Calculated properties

PBEsol gives the band of the bend of H bonded to two Si (the lower in wavenumber of 2 such; one mode per cell) at the reacting site after the step H* + H* → H2(g) (with both atoms from the first of two neighbouring top atoms that aren't dimerised (SiH-H and SiH-H); each site atom also has an outer H) on H/Si(001)-(2×1) (slab model with a cell area of 2.4 nm²) (remark: the product may have lower forms) a harmonic frequency of 534 cm⁻¹.